## a shorted capacitor of polar (Pca21) Hf0.5Zr0.5O2 (001) between Ti(0001) electrodes, 8 cation planes thick, ordered alloy, hcp Ti strained to fit the film, abrupt single-domain model, polarization counted from cubic fluorite
PBEsol with a finer k-mesh on r2SCAN+rVV10 geometries results
remark: the same calculation in r2SCAN+rVV10 missed its lab check; includes any change in the interface's bonding
ΔφBn on switching P from pointing toward the electrode to pointing away from it: 0.47 eV

## a shorted capacitor of polar (Pca21) Hf0.5Zr0.5O2 (001) between Mo(110) electrodes, 8 cation planes thick, ordered alloy, bcc Mo strained to fit the film, abrupt single-domain model, polarization counted from cubic fluorite, with 1/2 O added and 1/2 H added for each outermost cation at its top interface, at the top electrode
r2SCAN+rVV10 results
remark: this method missed its lab check; includes any change in the interface's bonding
ΔφBn on switching P from pointing toward the electrode to pointing away from it: 0.25 eV
screening length λ_eff: 0.021 Å

## T-phase (P4mm) PbTiO3 (001) layer between two grounded Au (001) contacts, 17 cation planes thick, ending in PbO, fcc Au strained to fit the film, abrupt single-domain model
r2SCAN+rVV10 results
remark: this method missed its lab check; the electrode is strained by up to 5.7%; includes any change in the interface's bonding
ΔφBn on switching P from pointing toward the electrode to pointing away from it: 1.12 eV
screening length λ_eff: 0.075 Å

## a shorted capacitor of polar (Pca21) Hf0.5Zr0.5O2 (111) between Pt(111) electrodes, 6 cation planes thick, ordered alloy, fcc Pt strained to fit the film, abrupt single-domain model, polarization counted from cubic fluorite, with 1/2 O added and 1/2 H added for each outermost cation at its top interface, at the bottom electrode
PBEsol with a finer k-mesh on r2SCAN+rVV10 geometries results
remark: the same calculation in r2SCAN+rVV10 missed its lab check; an electrode reconstructed; includes any change in the interface's bonding
ΔφBn on switching P from pointing toward the electrode to pointing away from it: 0.10 eV

## FE Hf0.5Zr0.5O2(111) (Pca2_1) between (111)-oriented iridium plates with no voltage across them, 6 cation planes thick, ordered alloy, fcc Ir strained to fit the film, abrupt single-domain model, polarization counted from cubic fluorite, with 1/2 H added for each outermost cation at its top interface, at the bottom electrode
r2SCAN+rVV10 results
remark: this method missed its lab check; includes any change in the interface's bonding
ΔφBn on switching P from pointing toward the electrode to pointing away from it: -0.19 eV
screening length λ_eff: -0.025 Å

## (001)-oriented polar orthorhombic Hf0.5Zr0.5O2 (space group Pca2_1) between short-circuited (110)-oriented tungsten electrodes, 8 cation planes thick, ordered alloy, bcc W strained to fit the film, abrupt single-domain model, polarization counted from cubic fluorite, with Ti in place of the metal of the electrode's first plane at its top interface, at the bottom electrode
spin-polarized r2SCAN+rVV10 on geometries relaxed without spin results
remark: the same calculation in r2SCAN+rVV10 missed its lab check; a band edge is near the Fermi level in r2SCAN+rVV10, so carriers may spill into the film; electrons in the film probably pin an interface's barrier; includes any change in the interface's bonding
ΔφBn on switching P from pointing toward the electrode to pointing away from it: -0.68 eV

## (001)-oriented polar orthorhombic HfO2 (space group Pca2_1) between short-circuited (0001)-oriented rhenium electrodes, 8 cation planes thick, hcp Re strained to fit the film, abrupt single-domain model, polarization counted from cubic fluorite
PBEsol with a finer k-mesh on r2SCAN+rVV10 geometries results
remark: the same calculation in r2SCAN+rVV10 missed its lab check; the electrode is strained by up to 5.3%; includes any change in the interface's bonding
ΔφBn on switching P from pointing toward the electrode to pointing away from it: -1.25 eV

## SrVO3(001)/Pca2_1-ZrO2(001)/SrVO3(001) heterostructure in short circuit with SrO electrode termination at both interfaces, 8 cation planes thick, cubic perovskite SrVO3 strained to fit the film, abrupt single-domain model, polarization counted from cubic fluorite
PBEsol on r2SCAN+rVV10 geometries results
remark: the same calculation in r2SCAN+rVV10 missed its lab check; the electrode is strained by up to 6.3%; sensitive to spin; includes any change in the interface's bonding
ΔφBn on switching P from pointing toward the electrode to pointing away from it: -0.57 eV

## short-circuited TiN(111)/HfO2(001)/TiN(111) capacitor with a polar Pca2_1 film and Ti-terminated electrodes, 8 cation planes thick, rock-salt TiN strained to fit the film, abrupt single-domain model, polarization counted from cubic fluorite, with 1/2 F added for each outermost cation at its top interface, at the bottom electrode
PBEsol on r2SCAN+rVV10 geometries results
remark: the same calculation in r2SCAN+rVV10 missed its lab check; includes any change in the interface's bonding
ΔφBn on switching P from pointing toward the electrode to pointing away from it: -0.21 eV

## short-circuited TaN(111)/Hf0.5Zr0.5O2(001)/TaN(111) capacitor with a polar Pca2_1 film and Ta-terminated electrodes, 8 cation planes thick, ordered alloy, rock-salt TaN strained to fit the film, abrupt single-domain model, polarization counted from cubic fluorite, with 1/2 F added for each outermost cation at its top interface, at the top electrode
spin-polarized r2SCAN+rVV10 on geometries relaxed without spin results
remark: the same calculation in r2SCAN+rVV10 missed its lab check; an electrode reconstructed; includes any change in the interface's bonding
ΔφBn on switching P from pointing toward the electrode to pointing away from it: 0.57 eV

## a shorted capacitor of polar (Pca21) Hf0.5Zr0.5O2 (001) on Ti-ended TiN(111) and under RuAl(110), 8 cation planes thick, ordered alloy, rock-salt TiN and CsCl-type RuAl strained to fit the film, abrupt single-domain model, polarization counted from cubic fluorite, at the top electrode
TASK on r2SCAN+rVV10 geometries results
remark: the same calculation in r2SCAN+rVV10 missed its lab check; includes any change in the interface's bonding
ΔφBn on switching P from pointing toward the electrode to pointing away from it: -0.37 eV

## (0001)-oriented wurtzite ZnO between short-circuited nitrogen-terminated TiN(111) electrodes, 8 cation planes thick, rock-salt TiN strained to fit the film, single domain
r2SCAN+rVV10 results
remark: this method missed its lab check; an electrode reconstructed; an interface reacted; includes any change in the interface's bonding
ΔφBn on switching P from pointing toward the electrode to pointing away from it: 0.32 eV
screening length λ_eff: 0.017 Å

## a shorted capacitor of wurtzite Al0.67Sc0.33N (0001) between Ti-ended TiN(111) electrodes, 8 cation planes thick, ordered alloy with zigzag chains of the rarer cation, rock-salt TiN strained to fit the film, single domain, with 1/3 F added for each outermost cation at its top interface, at the bottom electrode
PBEsol on r2SCAN+rVV10 geometries results
remark: the same calculation in r2SCAN+rVV10 missed its lab check; the electrode is strained by up to 5.6%; an interface reacted; a band edge is near the Fermi level in r2SCAN+rVV10, so carriers may spill into the film; includes any change in the interface's bonding
ΔφBn on switching P from pointing toward the electrode to pointing away from it: -1.10 eV

## (0001)-oriented wurtzite Zn0.67Mg0.33O between short-circuited nitrogen-terminated VN(111) electrodes, 8 cation planes thick, ordered alloy with zigzag chains of the rarer cation, rock-salt VN strained to fit the film, abrupt single-domain model
spin-polarized r2SCAN+rVV10 on geometries relaxed without spin results
remark: the same calculation in r2SCAN+rVV10 missed its lab check; an electrode reconstructed; includes any change in the interface's bonding
ΔφBn on switching P from pointing toward the electrode to pointing away from it: -0.54 eV

## a shorted capacitor of polar (Pca21) ZrO2 (111) between Ru(0001) electrodes, 6 cation planes thick, hcp Ru strained to fit the film, abrupt single-domain model, polarization counted from cubic fluorite, with 1/2 H added for each outermost cation at its top interface, at the bottom electrode
PBEsol on r2SCAN+rVV10 geometries results
remark: the same calculation in r2SCAN+rVV10 missed its lab check; includes any change in the interface's bonding
ΔφBn on switching P from pointing toward the electrode to pointing away from it: -0.20 eV